- an O vacancy with added S near the interface of HfO2 on Si(001), 0.3 Å into the amorphous HfO2 from interface 1, the upper (001) face of Si against HfO2: HISS (remark: one site in one model; the defect moves or rebonds away from this site; a nearby site is lower; includes a wider rearrangement of the stack; not checked against measurements) passivation reaction energy (negative if exothermic) exchanging atoms with orthorhombic S8 (Fermi level at mid-gap of Si) -2.16 eV, reaction energy for defect + H2S → passivated defect + H2 (negative if exothermic), Fermi level at midgap of Si -1.66 eV
- a-In–Ga–Zn–O with cation ratio In:Ga:Zn = 3:2:1, O atom (bonded to 3 In and 1 Zn at 2.01 to 2.29 Å), defect-free, melt-quenched sample 6: LAK on r²SCAN geometries (remark: such values missed their lab check; a learned potential made the glass) NQCC C_Q for ¹⁷O 1.34 MHz
- rutile TiO2 (#136), rhenium-for-titanium substitution: G₀W₀@r²SCAN + r²SCAN relaxation energies (remark: spin-orbit coupling matters here, and is left out; less sure for a partly filled d or f shell; the host's gap is unsure; not converged with the cell's size; not checked against measurements) (3+/2+) CTL above the VBM 1.67 eV
- the aqueous equilibrium [Hf(OH)2(H2O)6]²⁺ + C6H6O3 ⇌ [Hf(C6H5O3)(OH)(H2O)4]²⁺ + 3 H2O, ligand, in any protonation state: maltolate: ωB97M-V/C-PCM//B3LYP-D4 with no outer waters (remark: not checked against measurements, and ωB97M-V/SMD's mean absolute error on binding constants is 9.3 log units) log K at 25 °C 12.8
- Ni2Al3 (#164), interstitial boron (B_i) diffusion, B displacing Ni from its lattice site at rest, top saddle point for migration within (001), 3 Ni + 3 Al neighbours, Al host atoms off their ideal sites: r2SCAN net Bader charge of boron -1.21 e, Bader atomic volume of boron 13.6 Å3
- monoclinic Ga2O3, lithium-for-gallium substitution complexed with an indium-for-gallium substitution, charge -1, spin 1/2, on the Ga site with 4 O at a mean 1.84 Å and the Ga site with 6 O at a mean 2.00 Å, about C1 symmetry, nucleus: Ga with 6 O at 1.84 to 2.12 Å, 4.21 Å from the atom with the most spin: HSE06 (remark: the isotropic part lacks core polarization) A_iso(⁶⁹Ga) -7.05 MHz, anisotropic part (A∥ − a_iso)/2 of the ⁶⁹Ga hyperfine interaction 0.39 MHz
- diamond (C), substitutional molybdenum impurity, charge -1, spin 1/2, about D2d symmetry, nucleus: C with 4 C at 1.50 to 1.56 Å, 2.59 Å from the atom with the most spin, mean of 8 alike: HSE06 ¹³C hyperfine A-tensor eigenvalue closest to zero 8.22 MHz, principal ¹³C hyperfine coupling constant of intermediate magnitude 8.63 MHz, A(¹³C) principal value (largest in magnitude) 12.3 MHz, part of the ¹³C hyperfine constant a_iso due to core-electron spin polarization -0.53 MHz
- OH-modified Si(111) with one Si–OH bond at every surface Si atom, band of the Si-O stretch of OH bonded to Si (4 modes per cell) at the reacting site after the step O-H* + MoO2Cl2 → O-MoO2Cl* + HCl, slab model with a cell area of 1.2 nm²: PBEsol (remark: an idealized termination; the product may have lower forms) average interatomic distance in the bonds that stretch 1.669 Å
- HfC (Fm-3m), Zn migration by the vacancy mechanism, on Hf's site, paired with a vacancy of Hf: optB86b-vdW on r²SCAN geometries (remark: not checked against measurements) Eb(solute–vacancy), with Eb > 0 for attraction 2.61 eV
- the reaction HCOOH* → COOH* + H* on Rh(111) precovered with 3.0 PF3 per nm², 1.01 nm² cell: harmonic transition-state theory on optB88-vdW//rev-vdW-DF2 (remark: the same calculation in rev-vdW-DF2 missed its lab check on clean surfaces' barriers; any barrier to entering the layer is left out) log10 of the reactive sticking probability at 300 °C, assuming no blocking by the layer -0.4
- amorphous indium zinc oxide with an atomic In:Zn ratio of 1:2, O atom (bonded to 2 In and 1 Zn; to 3 In and 1 Zn without the defect; 3.26 Å from the defect) at an O vacancy (charge 0; the missing O was bonded to 2 In and 2 Zn; nearest metals In at 1.7 Å, Zn at 2.1 Å, Zn at 2.4 Å, In at 2.6 Å and Zn at 3.2 Å): HSE06 on r²SCAN geometries (remark: such values missed their lab check; a learned potential made the glass; it may ionize in a larger cell; the sign means little, as η is near 1) NQCC C_Q for ¹⁷O 1.92 MHz
- luzonite-type Ga3AlAs4, calcium-for-aluminum substitution, alloy with ordered site occupancies: HSE06 (remark: a further charge may be stable; not checked against measurements) highest thermodynamically stable charge state 0.00 e, lower end of the stable charge-state range -1 e
- formation of SiCl* and H* from SiHCl* on the Co/Si-terminated CoSi(100) slab at an initial coverage of 13.7 Si* per nm², periodic surface cell of 1.17 square nanometres: optB88-vdW//rev-vdW-DF2 (remark: not checked against measurements; the surface itself rearranges) reaction energy with each species adsorbed separately -0.53 eV
- extra hydrogen atom in an interstitial position near the boundary between HfO2/SiO2 and the (001) face of Si0.75Ge0.25 strained to match silicon, 0.3 Å into the amorphous SiO2 from interface 4, the lower (001) face of Si0.75Ge0.25 against SiO2, bonded to 1 O at charge +1, bonded to 1 Si at charge -1: HSE06 (remark: one site in one model; one charge is only metastable; its rebonding leaves an atom further out short of a bond; not converged with the cell's size; its depth differs with its charge; this method missed its lab check) ε(0/-1) − E_VBM, Si0.75Ge0.25 -0.67 eV, EC − Et (0/-1, Si0.75Ge0.25) 1.58 eV, thermodynamic transition level ε(0/-1) relative to the valence band maximum of amorphous HfO2 2.84 eV, energy from the 0/-1 transition level up to the amorphous HfO2 CBM 2.72 eV, thermodynamic transition level ε(0/-1) relative to the valence band maximum of amorphous SiO2 3.41 eV, energy from the 0/-1 transition level up to the amorphous SiO2 CBM 4.06 eV
- HfZrO4 (#7), tantalum-for-hafnium substitution complexed with a lanthanum-for-hafnium substitution, polar orthorhombic phase, Hf and Zr in alternate (001) planes, charge -1, spin 1/2, about C1 symmetry, nucleus: O with 1 Ta at 2.14 Å, 2 Zr at 2.15 to 2.26 Å and 1 Hf at 2.26 Å, 2.14 Å from the atom with the most spin: HSE06 a_iso(¹⁷O) 1.83 MHz, axial component of the ¹⁷O hyperfine tensor, (A∥ − A_iso)/2 -3.92 MHz, quadrupolar coupling constant χ of oxygen-17 0.92 MHz, EFG asymmetry parameter η 0.78, Voronoi spin population of the atom 0.043 electrons, site-projected net spin of p character (PAW sphere) 0.007 electrons
- orthorhombic-phase Hf0.5Zr0.5O2 layer contacted on both sides by W(001), with oxygen added at 6.0 atoms nm⁻², O atom (bonded to 2 Zr at 2.11 to 2.18 Å and 1 W at 2.11 Å; 1.8 Å from the defect's centre; 2.0 Å into the orthorhombic Hf0.5Zr0.5O2 from the electrode's outer plane that the polarization points towards) at an O vacancy (2.1 Å into the orthorhombic Hf0.5Zr0.5O2 from the electrode's outer plane that the polarization points towards) in a stack: PBEsol ΔSCF on r²SCAN geometries (remark: atoms' shifts narrowly missed their lab check; one small model of the interface; the stack has a lower, rebuilt form; the oxide's binding energies are probably too high) Fermi-level-referenced O 1s binding energy (calibrated with one measured line) 530.51 eV